DFT results

Within revTPSS, orthorhombic SnAuSc (space group Pnma, #62) (remark: doubtful: it includes the strain energy of another functional's geometry) is found to have an enthalpy of formation of -0.66 eV/atom.

tetragonal Pb3ZnPt4Ce2 (space group P-4m2, #115) was studied in PBEsol, where its enthalpy of formation equals -0.42 eV/atom.

tetragonal W2Zr3 (space group I4/mmm, #139) was studied in BLYP, where its enthalpy of formation equals 0.12 eV/atom.

cubic MgCoHf2 (space group F-43m, #216) was studied in HSE06 (remark: doubtful: it includes the strain energy of another functional's geometry), where its enthalpy of formation equals 0.47 eV/atom.